Formula  System  Theory  Sphere-integrated magnetic moment on the CuO fragment after 13.5 fs [μB]  Sphere-integrated magnetic moment on the CuO fragment after 26.33 fs [μB]  Sphere-integrated magnetic moment on the CuO fragment after 42.09 fs [μB]  Sphere-integrated magnetic moment on the CuO fragment after 61.57 fs [μB]  Sphere-integrated magnetic moment on the CuO fragment after 80.65 fs [μB]  Sphere-integrated magnetic moment on the CuO fragment after 98.5 fs [μB]
clean Cu(111) surface after addition of 6.1 O/nm²  recoil ejection of CuO from the surface, recoil of 7.654 eV along the outward normal given to the entire CuO group with the ligands it shares with neighbours, 9 Cu–Cu and 2 O–Cu surface bonds, Cu 1.13 Å beneath the top atom, cell area 0.66 nm², 0 K, one trajectory  r²SCAN molecular dynamics  0.00  0.00  0.00  0.00  0.00  0.00